Computed values

Q: What does vdW-DF-cx give for TiRh3 (space group Pm-3m)?
A: The near-Fermi-level density of states (DOS, window half-width ≈ 0.4 eV) is 0.895 states/eV per atom.

Task: estimate the SG4 result for the (110) face of MgSc2In (space group Pmmm) (10.3 Å film) (remark: doubtful: it includes the strain energy of another functional's geometry).
Answer: specific surface energy 1.23 J/m^2

Q: What does DFT (r2SCAN) give for the (101) face of Ir8Pt (space group I4/mmm) (6.9 Å film)?
A: The near-Fermi-level density of states (DOS, window half-width ≈ 0.2 eV) is 1.304 states/eV per atom.

Q: What does DFT (PBEsol) give for the (110) face of Co2PtNi2 (space group I4/mmm) (7.3 Å film)?
A: The near-Fermi-level density of states (DOS, window half-width ≈ 0.2 eV) is 1.318 states/eV per atom, the spin polarization P close to the Fermi level is -64.29 % and the highest spin moment of any atom is 1.887 Bohr magnetons.

Task: estimate the hybrid DFT (HSE06) result for dipotassium diselenide (space group P-62m).
Answer: calculated largest energy gap near the Fermi level 1.699 eV and calculated energy separation between the highest filled and lowest empty states 1.699 eV

Q: What does rVV10 give for a neutral Ta vacancy (site 1 of 2) in Ta3RuSe8 (space group Cm) (24-atom cell, from the pure elements) (remark: doubtful: it relaxed to a cell whose proportions differ from the given one's by over 8%)?
A: The E_f is 4.24 eV.

Q: What does WC give for the (010) face of ordered Cs0.2K0.8H (space group C2/m) (8.1 Å film) (remark: doubtful: it includes the strain energy of another functional's geometry)?
A: The specific surface energy is 0.29 J/m^2.

Task: estimate the SevenNet-l3i5 (machine-learned potential) result for Sr2Cu (space group C2/m) (remark: without LO-TO splitting).
Answer: ω_max(Γ) 218 cm^-1

Q: What does OFR2 give for a neutral vacancy on the platinum sublattice (site 2 of 3) in TaRh6Pt5 (space group Cmmm) (36-atom cell, from the pure elements) (remark: doubtful: it includes the strain energy of another functional's geometry)?
A: The E_f is 2.32 eV.

Task: estimate the DFT (PBEsol) result for In2Al2PAs3 (space group Cmm2).
Answer: transverse elastic wave velocity in the polycrystal 2.726 km/s and θD from elastic constants 310.7 K

Q: What does DFT (PBEsol) give for MgZrN2 (space group R-3m)?
A: The isotropic shear modulus μ (Hill approximation) is 131.5 GPa, the VRH Young's modulus is 320.1 GPa, the elastic modulus C11 is 437.8 GPa, the elastic modulus C12 is 100.2 GPa, the elastic modulus C13 is 71.87 GPa and the elastic modulus C33 is 348.0 GPa.

Task: estimate the N12 result for substitutional antimony on the selenium site in 1T-vanadium diselenide (1 in 18).
Answer: near-Fermi-level density of states (DOS, window half-width ≈ 0.4 eV) 0.746 states/eV per atom, spin polarization P close to the Fermi level 5.27 %, total magnetic moment per cell 4.447 Bohr magnetons and highest spin moment of any atom 0.911 Bohr magnetons

Q: What does optB86b-vdW give for a 2D form of TiPtSe4 (space group C2/m) (3 layers)?
A: The electron affinity (EA) is 4.99 eV.

Q: What does r2SCAN+D4 give for a 2D form of SrBiSe2F (space group P4/nmm) (1 layer)?
A: The ionization potential is 5.31 eV.

Task: estimate the DFT (r2SCAN) result for a neutral vacancy on the platinum sublattice (site 1 of 2) in TaPt (space group Pmma) (24-atom cell, Ta-rich).
Answer: E_f 2.18 eV

Q: What does DFT (PBEsol) give for a neutral native gallium interstitial in Sr3Ga2As4 (space group C2/c) (36-atom cell, from the pure elements)?
A: The E_f is 1.50 eV.

Q: What does DFT (PBEsol) give for Zr4Ti2BSb2 (space group Amm2)?
A: The near-Fermi-level density of states (DOS, window half-width ≈ 0.4 eV) is 0.550 states/eV per atom and the Ti6BSb2–Zr6BSb2 mixing energy (P-62m endmembers as reference) is -22.14 meV atom⁻¹.

Task: estimate the DFT (r2SCAN) result for Ca4La3YIr4Zn4 (space group C2).
Answer: E_form -0.54 eV per atom

Q: What does DFT (PBEsol) give for the (11-20) face of TaVMoC2 (space group R3m) (9.1 Å film)?
A: The specific surface energy is 3.38 J/m^2.

Task: estimate the DFT (PBEsol) result for a neutral vacancy on the nickel sublattice (14-fold site) in Au2Ni3Sn2 (space group R-3m) (28-atom cell, from the pure elements).
Answer: E_f 0.20 eV

Q: What does DFT-LDA give for the (001) face of MgAgBi (space group P4/nmm) (6.9 Å film) (remark: doubtful: it includes the strain energy of another functional's geometry)?
A: The specific surface energy is 0.44 J/m^2.

Task: estimate the DFT (r2SCAN) result for substitutional platinum on the copper site in Mg2CuGaS4 (space group I-42m) (1 in 5).
Answer: total magnetic moment per cell 1 Bohr magnetons and highest spin moment of any atom 0.500 Bohr magnetons

Task: estimate the PBEsol+SOC result for a neutral Ga vacancy (site 4 of 4) in Ga2AlP3 (space group Cm) (36-atom cell) (remark: doubtful: the moment doesn't fit the electron count, so bands are partly filled on this k-mesh).
Answer: total magnetic moment per cell 1.332 Bohr magnetons, highest spin moment of any atom 0.198 Bohr magnetons and largest orbital moment magnitude on any atom 0.001 Bohr magnetons

Task: estimate the PET-MAD-S 1.6+D3(BJ) (machine-learned potential) result for HfPtS4 (space group C2/m).
Answer: V/N 20.7 Å3/atom

Task: estimate the vdW-DF result for the (110) face of NbMnRuIr (space group F-43m) (6.5 Å film).
Answer: near-Fermi-level density of states (DOS, window half-width ≈ 0.2 eV) 0.770 states/eV per atom, spin polarization P close to the Fermi level 26.23 % and highest spin moment of any atom 3.803 Bohr magnetons

Task: estimate the optPBE-vdW result for substitutional fluorine on the oxygen site (next to 1 Cu and 1 Mo) in copper molybdate-III (1 in 16) (remark: not the ground state).
Answer: total magnetic moment per cell 2.999 Bohr magnetons and highest spin moment of any atom 0.520 Bohr magnetons

Task: estimate the revPBE0 result for Cs2KAu3C6 (space group C2/m) (remark: doubtful: it includes the strain energy of another functional's geometry).
Answer: CsAuC2–KAuC2 mixing energy (P4/mmm endmembers as reference) 8.658 meV atom⁻¹

Q: What does DFT-LDA give for HfTa2NbC4 (space group Pmm2)?
A: The near-Fermi-level density of states (DOS, window half-width ≈ 0.4 eV) is 0.318 states/eV per atom.

Task: estimate the DFT (r2SCAN) result for a (110) slab of IrCoAl2 (about 10 Å thick, with Ge for the outermost Al).
Answer: work function φ 4.90 eV

Q: What does DFT (PBEsol) give for Al5N3As2 (space group C2)?
A: The V/N is 14.3 Å3/atom.

When TaNO (P21/c) is measured, the band gap is 2.5 eV (approximate value).
Q: What does TPSSh give for baddeleyite-type TaNO?
A: The calculated largest energy gap near the Fermi level is 2.724 eV and the calculated energy separation between the highest filled and lowest empty states is 2.724 eV.

Task: estimate the DFT (r2SCAN) result for substitutional tellurium on the selenium site (site 2 of 3) in Ba2GeSe4 (space group P2_1/m) (1 in 16).
Answer: energy of substitution 0.56 eV